Simulation summary

compound  case  functional  remark  relaxation volume in charge state 0 [Å³]
4H-silicon carbide  tin interstitial defect (Snᵢ), in the lowest form on its migration path  PBEsol  depends on the cell's size; not checked against measurements  24.5